Calculated properties

At the GGA-PBE level, tetragonal Cr2KLaO6 in P4/mmm, no. 123 (under 8 GPa) shows a net magnetization of 0.40 Bohr magnetons per atom.
At the LDA (VWN) level, hexagonal FeSb (iron monoantimonide) in P63/mmc, no. 194 shows a net magnetization of 0.62 Bohr magnetons per atom.
At the revPBE level, tetragonal CrF7K3 in P4/mbm, no. 127 (+3% [100] uniaxial strain) shows a net magnetization of 0.18 Bohr magnetons per atom.
According to TPSS, rhombohedral Bi2MnS4 in R-3m, no. 166 has a net magnetization of 0.71 Bohr magnetons per atom.
At the PW91 level, BaMoS3 in P63/mmc shows a net magnetization of 0.26 Bohr magnetons per atom.
At the WC level, tetragonal Co3FeMnPt3 in P4mm, no. 99 (in the MnFeCo3Ni3 lattice) shows a net magnetization of 1.16 Bohr magnetons per atom.
At the r²SCAN level, orthorhombic AlCo2O4 in Imma, no. 74 shows a net magnetization of 0.00 Bohr magnetons per atom.
At the r²SCAN level, KFeSe2 in C2/c (+2% biaxial strain in the (001) plane, other dimensions held) shows a net magnetization of 0.00 Bohr magnetons per atom.